Crystal, Symmetry, measured, Theory, Remark, E_f [eV atom⁻¹]
hexagonal Zr₃O, "P6₃22, no. 182", -, BLYP, doubtful: it includes the strain energy of another functional's geometry, -1.41
Bi3PS3, P21/m, -, HSE06, doubtful: it includes the strain energy of another functional's geometry, -0.16
ZrV2SnSe8, C2, -, r2SCAN, doubtful: it includes the strain energy of another functional's geometry, -0.85
tetragonal Zn₂CuPt₉, "P4/mmm, no. 123", -, r2SCAN, -, -0.29
cubic Pd₂Si, "Fm3̄m, no. 225", Pd2Si (P-62m): formation enthalpy = -240.2 kJ/mol, HSE06, doubtful: it includes the strain energy of another functional's geometry, -0.74
triclinic CuAg₂AsO₄, "P1, no. 1", -, HSE06, -, -0.71
orthorhombic Al₂SrBa, "Cmcm, no. 63", -, WC, doubtful: it includes the strain energy of another functional's geometry, -0.19
orthorhombic CuNiSc, "Cmcm, no. 63", -, r2SCAN+rVV10, -, -0.36